First-principles data

Q: What does r2SCAN meta-GGA give for rhombohedral Cu3Ag2 (space group R-3m)?
A: The volume is 15 Å³/atom.

Task: estimate the optB86b-vdW result for BiSeCl (space group P63mc).
Answer: volume 30 Å³/atom